Computed values

LAK run on MgZrTiO5 (C2/m) (remark: doubtful) finished: electron effective mass = 3.68 electron masses